Simulation summary

| formula | space group | method | atomic volume [Å3/atom] |
|---|---|---|---|
| cubic Rb₂HgSe | Fm-3m | PET-MAD-S 1.6 (machine-learned potential) | 35.5 |